Calculated properties

Formula, Symmetry, Method, Result
RbK4CuO2Se, P4/mmm, r²SCAN+rVV10, 2p orbital population per O atom (occupied states) 5.3; occupied O 2p band centre relative to the VBM -2.26 eV; 4p orbital population per Se atom (occupied states) 5.4; occupied Se 4p band centre relative to the VBM -1.51 eV
copper germanate (CuGeO3), C2/m, r²SCAN+U+rVV10, 3d orbital population per Cu atom (occupied states) 9.2; occupied Cu 3d band centre relative to the VBM -3.16 eV; 4s orbital population per Ge atom (occupied states) 0.5; occupied Ge 4s band centre relative to the VBM -7.77 eV; 4p orbital population per Ge atom (occupied states) 1.0; occupied Ge 4p band centre relative to the VBM -4.74 eV
intermetallic PtAg2Au, C2/m, DFT-r2SCAN, 5d orbital population per Pt atom (occupied states) 9.2; Pt 5d-band center vs. E_F (occupied states) -2.51 eV; 4d orbital population per Ag atom (occupied states) 9.9; Ag 4d-band center vs. E_F (occupied states) -4.66 eV; 5d orbital population per Au atom (occupied states) 9.7; Au 5d-band center vs. E_F (occupied states) -4.41 eV
Li2TlSbCl6, R-3, r²SCAN+rVV10, 3p orbital population per Cl atom (occupied states) 5.5; occupied Cl 3p band centre relative to the VBM -2.79 eV
Na3Cr3TiSe8, R-3m, DFT-r2SCAN, 3d orbital population per Cr atom (occupied states) 4.7; occupied Cr 3d band centre relative to the VBM -2.28 eV; 3d orbital population per Ti atom (occupied states) 2.5; occupied Ti 3d band centre relative to the VBM -2.82 eV; 4p orbital population per Se atom (occupied states) 4.8; occupied Se 4p band centre relative to the VBM -2.75 eV
palladium sulfite (PdSO3), P21/m, r²SCAN+rVV10, 4d orbital population per Pd atom (occupied states) 8.8; occupied Pd 4d band centre relative to the VBM -1.91 eV; 3p orbital population per S atom (occupied states) 1.9; occupied S 3p band centre relative to the VBM -7.48 eV; 2p orbital population per O atom (occupied states) 4.8; occupied O 2p band centre relative to the VBM -4.41 eV
dysprosium nickel silicide Dy3NiSi2, Pnma, DFT-r2SCAN, 5d orbital population per Dy atom (occupied states) 2.1; Dy 5d-band center vs. E_F (occupied states) -2.18 eV; 3d orbital population per Ni atom (occupied states) 8.8; Ni 3d-band center vs. E_F (occupied states) -2.14 eV; 3p orbital population per Si atom (occupied states) 3.2; Si 3p-band center vs. E_F (occupied states) -2.29 eV
cesium thorium iodide Cs3ThI7, Cm, r²SCAN+rVV10, 5p orbital population per Cs atom (occupied states) 6.0; occupied Cs 5p band centre relative to the VBM -7.82 eV; 6d orbital population per Th atom (occupied states) 2.2; 5f orbital population per Th atom (occupied states) 0.6; occupied Th 5f band centre relative to the VBM -1.40 eV; 5p orbital population per I atom (occupied states) 5.5
LuSF, R-3m, DFT-r2SCAN, 2p orbital population per F atom (occupied states) 5.6; occupied F 2p band centre relative to the VBM -5.26 eV
ZnMnGa4S8, P-4, DFT-r2SCAN, 3d orbital population per Zn atom (occupied states) 10; occupied Zn 3d band centre relative to the VBM -6.24 eV; 3d orbital population per Mn atom (occupied states) 5.3; occupied Mn 3d band centre relative to the VBM -2.20 eV; 4s orbital population per Ga atom (occupied states) 1.0; occupied Ga 4s band centre relative to the VBM -7.66 eV
Cr2GeC, R-3m, DFT-r2SCAN, 3d orbital population per Cr atom (occupied states) 5.0; Cr 3d-band center vs. E_F (occupied states) -2.82 eV; 4s orbital population per Ge atom (occupied states) 1.5; Ge 4s-band center vs. E_F (occupied states) -8.90 eV; 4p orbital population per Ge atom (occupied states) 2.8; Ge 4p-band center vs. E_F (occupied states) -3.64 eV
C21H14O2Se, P1, r²SCAN+rVV10, 2p orbital population per C atom (occupied states) 2.8; occupied C 2p band centre relative to the VBM -5.10 eV; 1s orbital population per H atom (occupied states) 0.7; occupied H 1s band centre relative to the VBM -6.08 eV; 2p orbital population per O atom (occupied states) 4.2; occupied O 2p band centre relative to the VBM -4.72 eV
La4PtSn, P21/m, DFT-r2SCAN, 5s orbital population per Sn atom (occupied states) 1.4; Sn 5s-band center vs. E_F (occupied states) -7.03 eV; 5p orbital population per Sn atom (occupied states) 3.0; Sn 5p-band center vs. E_F (occupied states) -1.67 eV
lithium perrhenate (LiReO4), P-1, DFT-r2SCAN, 5d orbital population per Re atom (occupied states) 3.8; occupied Re 5d band centre relative to the VBM -4.00 eV; 2p orbital population per O atom (occupied states) 4.7; occupied O 2p band centre relative to the VBM -1.82 eV
Cr2SiO6, Pnnm, r²SCAN+U, 3d orbital population per Cr atom (occupied states) 3.9; Cr 3d-band center vs. E_F (occupied states) -3.32 eV; 3p orbital population per Si atom (occupied states) 0.8; Si 3p-band center vs. E_F (occupied states) -6.00 eV; 2p orbital population per O atom (occupied states) 4.9; O 2p-band center vs. E_F (occupied states) -3.96 eV
HfMn2Ga4, I4/mmm, DFT-r2SCAN, 5d orbital population per Hf atom (occupied states) 3.2; Hf 5d-band center vs. E_F (occupied states) -2.33 eV; 3d orbital population per Mn atom (occupied states) 5.7; Mn 3d-band center vs. E_F (occupied states) -2.45 eV; 4s orbital population per Ga atom (occupied states) 1.0; Ga 4s-band center vs. E_F (occupied states) -7.34 eV